Computed values

## HfBi2 in Pnnm, no. 58, after r2SCAN structural relaxation, unit cell with c < a < b
LAK results
remark: without dispersion, so weakly bound layers or chains may lie too far apart
ρ₀λ product along a (constant mean free path approximation): 124 ×10⁻¹⁶ Ω m²
ρ₀λ product along b (constant mean free path approximation): 56.8 ×10⁻¹⁶ Ω m²
ρ₀λ product along c (constant mean free path approximation): 59.9 ×10⁻¹⁶ Ω m²
ρ·λ (constant-MFP model, with ρ taken as 3/Tr σ): 70.8 ×10⁻¹⁶ Ω m²

## a-InGaO (In:Ga = 1:1), O atom (bonded to 1 In and 2 Ga at 1.86 to 2.10 Å), sample 3, generated by quenching, no defect introduced
r2SCAN meta-GGA results
remark: such values missed their lab check; a learned potential made the glass
¹⁷O quadrupole coupling constant (C_Q): 4.62 MHz
electric field gradient asymmetry parameter: 0.38